Calculated properties

Compound  Case  Method  Remark  Result
non-crystalline In–Ga–Zn oxide with [In]:[Ga]:[Zn] = 1:4:1  O atom (bonded to 2 Ga and 1 Zn; 3.27 Å from the defect) at an O vacancy (charge 0; the missing O was bonded to 1 In, 2 Ga and 1 Zn; nearest metals Ga at 1.5 Å, Zn at 1.7 Å, Ga at 2.3 Å, In at 2.3 Å and Ga at 3.5 Å)  DFT (r2SCAN)  such values missed their lab check; a learned potential made the glass  electric quadrupole coupling constant C_Q of the O-17 nucleus 5.31 MHz; asymmetry parameter of the nuclear quadrupole interaction 0.54
In-Ga-O in the amorphous phase (In:Ga at. ratio 2:1)  O atom (bonded to 4 In; 2.69 Å from the defect) at interstitial H (charge -1; as a hydroxyl; nearest metals In at 2.5 Å, In at 2.7 Å, In at 2.7 Å, In at 2.7 Å and In at 2.8 Å)  HSE06 on r2SCAN geometries  such values missed their lab check; a learned potential made the glass; metals trap two of the electrons, and in HSE06 such forms are almost never as stable as charge +1; includes a lasting rearrangement of the glass  electric quadrupole coupling constant C_Q of the O-17 nucleus 4.11 MHz